At the DD-r2SCANH with spin-orbit coupling level, Li$_2$HgCl$_4$ (space group I$\bar{4}$2m) shows a calculated band-gap energy of 5.9 eV.
According to DFT (r2SCAN), SrMg$_3$Pd (space group P4/mbm) has a spectral width of the hyperbolic region of 0.00 eV, a C* value in CIELAB colour space of 12, a CIELAB lightness of 91, a CIE a* of -1, a yellowness (b*) of 12 and a minimum principal-axis plasma energy ħω_p,min of 3.64 eV.